| compound | space group | system | theory | theoretical VBM–CBM gap [eV] |
|---|---|---|---|---|
| Te2SeSO8 | Cm | -0.5% uniaxial strain along [010] | evGW0@r²SCAN | 4.85 |